formula; symmetry; case; theory; remark; result
originally bare, Si–O–Si-bridged α-quartz SiO2(0001) to which HCl has been added at 7.0 per nm²; -; recoil ejection of HCl from the surface, kick along the outward normal to the group HCl as a whole, which has no covalent bonds to the surface and whose Cl is outermost, 1.44 nm² cell at 0 K; PBEsol on r2SCAN geometries; not checked against measurements; energy required to fully detach neutral HCl without re-optimisation of either fragment 0.31 eV
3C-SiC (F-43m) with O on 3.12% of the Si sites (1.5×10²¹ cm⁻³); -; periodic array of neutral dopants, at the undoped r2SCAN lattice, site symmetry mm2, no spin-orbit coupling; LAK on r2SCAN geometries; not checked against measurements; "O-projected weight of the conduction-band edge 1.4 %; conduction-band-edge spin splitting ΔEc (minority − majority) -0.018 eV"
TaC; Fm-3m; interstitial P, most stable site, P takes a site of C and pushes that atom out, P next to 1 C, host C displaced off the lattice sites, P taken from PH3 with release of H2; RPBE on rescaled r2SCAN geometries; "not checked against measurements; the small cell strains the interstitial, raising its energy"; "dissolution energy neglecting zero-point vibrations 7.04 eV; impurity solution energy after r2SCAN zero-point correction 6.89 eV"
Zr segregant at the Ta-terminated Rh(111)/WC-type TaN(0001) coincidence interface; -; one solute atom per 1.00 nm², matched at 16:13 surface cells, rotated by 13.9°, TaN strained by 1.5% and 1.5%; RPBE; "not checked against measurements; an idealized interface, with no sites tried inside the TaN"; impurity segregation energy from substitutional solution in bulk rhodium, energetically most favourable site (negative if bound) 0.03 eV
Rh(c-CCHCHCHCH)(C2H4)2* → Rh(C2H4)2* + c-CCHCHCHCH* on Rh(100); -; -; harmonic transition-state theory on RPBE//rev-vdW-DF2; "an adsorbate's ring lies on the surface, and has nearly left its metal; the saddle has no imaginary mode on a rigid slab"; "log10 of the forward rate constant in s⁻¹ at 200 °C 8.0; log10 of the forward rate constant in s⁻¹ at 300 °C 8.8; log10 of the forward rate constant in s⁻¹ at 400 °C 9.4"
CH3 on Al/Co-terminated CoAl(110) at a CH3 precoverage of 6.6 per nm²; -; 0.91 nm² cell; rev-vdW-DF2; -; "net Bader charge of the adsorbate -0.40 e; adsorption-induced work function change -0.10 eV; highest adsorbate normal-mode frequency (harmonic approximation) 2973 1/cm"
monoclinic ZrO2; -; Si incorporated on the Zr sublattice (Si(Zr)), neutral, Si relaxed off the site, 1e20 defects/cm³; HSE06 (partly with r2SCAN force constants) + T-matrix and Boltzmann transport; "the same calculation in r2SCAN missed its lab check; the host's anharmonic force constants fit less well than usual"; "⟨τph-def⁻¹⟩ at 1.5 THz (IFC perturbation only) 4.6 ns⁻¹; ⟨τph-def⁻¹⟩ at 2 THz (IFC perturbation only) 19 ns⁻¹; ⟨τph-def⁻¹⟩ at 3 THz (IFC perturbation only) 160 ns⁻¹; ⟨τph-def⁻¹⟩ at 4 THz (IFC perturbation only) 150 ns⁻¹; ⟨τph-def⁻¹⟩ at 6 THz (IFC perturbation only) 170 ns⁻¹; ⟨τph-def⁻¹⟩ at 8 THz (IFC perturbation only) 190 ns⁻¹"
COOH adsorbed on silicon-terminated ZrSi2(021) (lattice axes c < a < b); -; -; RPBE//rev-vdW-DF2; the same calculation in rev-vdW-DF2 missed its lab check; reaction energy to form it from the gases H2O, CH4 and H2 1.69 eV
RuSi; Pm-3m, No. 221; vacancy-mediated Ca diffusion, on Ru's site, paired with a vacancy of Ru; optB86b-vdW on r2SCAN geometries; "the same calculation in r2SCAN missed its lab check; may not be converged with the cell's size; an upper bound"; activation energy of diffusion at a fixed vacancy concentration 2.95 eV
ScAl; Pm-3m, No. 221; vacancy-mediated K diffusion, on Al's site, paired with a vacancy of Al; DFT (r2SCAN); not checked against measurements; binding energy of the solute–vacancy pair (positive values mean binding) 0.56 eV
N2O adsorbate on Mo(110) precovered with ethylcyclopentadienyl at an areal density of 2.3 nm⁻²; -; 1.75 nm² cell; rev-vdW-DF2; "an adsorbed state may be short-lived; it may split as it lands"; "net Bader charge of the adsorbate -1.69 e; adsorption-induced work function change 0.29 eV; highest adsorbate normal-mode frequency (harmonic approximation) 998 1/cm"
hydroxylated rutile-phase SnO2(110) bearing 4.7 terminal and 4.7 bridging OH groups per nm²; -; "reaction O-InMe(dmp)* + H2O → O-In(OH)(dmp)* + CH4 (co-reactant's ligand exchange; following O-H* + InMe2(dmp) → O-InMe(dmp)* + CH4; the grafted In is bonded to two OH of the surface; dmp = 3-dimethylaminopropyl), 1.29 nm² cell"; transition-state theory on HSE06-D3(BJ)//r2SCAN+rVV10; "r2SCAN+rVV10 missed its lab check on barriers; a higher saddle may lie on the way; a lower path may exist; sensitive to the slab's thickness"; "log10 of the reaction rate per free site in s⁻¹ from the gas at 1 Torr and 100 °C -10.2; log10 of the reaction rate per free site in s⁻¹ from the gas at 1 Torr and 200 °C -7.6; log10 of the reaction rate per free site in s⁻¹ from the gas at 1 Torr and 300 °C -5.9; log10 of the reaction rate per free site in s⁻¹ from the gas at 1 Torr and 400 °C -4.7; log10 of the rate constant in s⁻¹ from the adsorbed state at 100 °C -8.1; log10 of the rate constant in s⁻¹ from the adsorbed state at 200 °C -3.7"
unmodified (001) face of monoclinic-phase HfO2; -; etch step PF3(g) → F (on 2 Hf) + PF2 (on 1 Hf and 1 O), with the surface's Hf-O parted (PF3 breaking its P-F bond), 1.06 nm² cell; HSE06-D3(BJ)//r2SCAN+rVV10; "not checked against measurements; the surface is metastable, as it has a lower form"; "activation barrier relative to the adsorbed state 0.05 eV; transition-state energy relative to the separated reactants -0.71 eV; backward reaction barrier 2.51 eV; overall activation energy, taken as the largest climb from any state to a later one 0.05 eV"
diffusion of the Ti vacancy along the coherent interface of C54 TiSi2(001) with O-terminated α-quartz SiO2(0001); -; matched at 1:1 surface cells, rotated by 0.1°, SiO2 strained by -2.9% and -3.4%, with a the shortest axis and c the longest; DFT (r2SCAN); "this method missed its lab check; an idealized interface"; defect segregation energy, E_seg, from the TiSi2 bulk to the boundary (negative for attraction) -2.19 eV
an extra Mo atom in amorphous SiOₓ with x = 1.75; -; mean over cells' lowest sites; HSE06 on r2SCAN geometries; "not checked against measurements; the glass is a bond-switching model; inside a band"; (3+/2+) thermodynamic transition level above the valence band edge -0.75 eV
gaseous IMe; -; name: 1,3-dimethylimidazol-2-ylidene; binary-encounter-Bethe (BEB) theory on Hartree-Fock orbitals with an ωB97M-V threshold; not checked against measurements; "total electron-impact ionization cross section at 10 eV 0.582 Å²; total electron-impact ionization cross section at 12 eV 1.44 Å²; total electron-impact ionization cross section at 15 eV 2.72 Å²"